Computed values

At the r²SCAN + harmonic transition-state theory level, a near-interface V_O at Ge(001)/GeO₂, interface model 2 (1.5 Å into the Ge from interface 1, total charge 0, reaction: Ge-Ge + H2 → Ge-H + H-Ge) (remark: one path at one site in one model; the products have a lower arrangement; only H's modes are counted; no tunnelling; not checked against measurements) shows a reverse H/D kinetic isotope effect at 125 °C of 2.3 and a reverse H/D kinetic isotope effect at 400 °C of 1.8. At the r²SCAN + harmonic transition-state theory level, an N vacancy near the Si₃N₄/Al₀.₂₅Ga₀.₇₅N interface, polar faces of Al₀.₂₅Ga₀.₇₅N (1.4 Å into the amorphous Si3N4 from interface 2, the N face, (000-1), of Al0.25Ga0.75N against Si3N4, total charge +1, reaction: the N vacancy + H2 → 2 H on its cations) (remark: one path at one site in one model; the bonds that change differ from those named; only H's modes are counted; no tunnelling; not checked against measurements) shows a reverse H/D kinetic isotope effect at 125 °C of 2.1 and a reverse H/D kinetic isotope effect at 400 °C of 1.7. At the r²SCAN + harmonic transition-state theory level, a single nitrogen vacancy near the interface of fully strained Al₀.₅Ga₀.₅N on (0001)-oriented GaN (1.0 Å into the Al0.5Ga0.5N from interface 1, the Ga face, (0001), of GaN against Al0.5Ga0.5N, total charge +2, reaction: H in the N vacancy → the vacancy + H on a nearby anion) (remark: one path at one site in one model; the products have a lower arrangement; only H's modes are counted; no tunnelling; not checked against measurements) shows a reverse H/D kinetic isotope effect at 125 °C of 3.9 and a reverse H/D kinetic isotope effect at 400 °C of 2.3. According to r²SCAN + harmonic transition-state theory, missing N atom near the interface of a HfO₂ film on GaN(0001) (1.5 Å into the GaN from interface 1, the Ga face, (0001), of GaN against HfO2, total charge +2, reaction: H in the N vacancy → the vacancy + H on a nearby anion) (remark: one path at one site in one model; an end point may not be fully relaxed; the products have a lower arrangement; only H's modes are counted; no tunnelling; not checked against measurements) has a reverse H/D kinetic isotope effect at 125 °C of 4.4 and a reverse H/D kinetic isotope effect at 400 °C of 2.5. At the r²SCAN + harmonic transition-state theory level, a Ga dangling bond (backed by two As and one O) near the interface of Al2O3 on Ga-terminated GaAs(001) (0.8 Å into the GaAs from interface 1, the upper cation-terminated (001) face of GaAs against Al2O3, total charge 0, reaction: among the atoms of Ga• + HF, a step that breaks As-Ga, Al-O and F-H and forms Al-F) (remark: one path at one site in one model; a more direct path may be much lower; only H's modes are counted, with one too many at the saddle; no tunnelling; not checked against measurements) shows a reverse H/D kinetic isotope effect at 125 °C of 1.7 and a reverse H/D kinetic isotope effect at 400 °C of 1.3. At the r²SCAN + harmonic transition-state theory level, N_3≡Si• dangling bond near the interface of SiO₂ on Si₃N₄ (2.0 Å into the amorphous Si3N4 from interface 1, total charge +1, reaction: Si-H → bare Si + H on a nearby anion) (remark: one path at one site in one model; only H's modes are counted; no tunnelling; not checked against measurements) shows a reverse H/D kinetic isotope effect at 125 °C of 4.2 and a reverse H/D kinetic isotope effect at 400 °C of 2.4.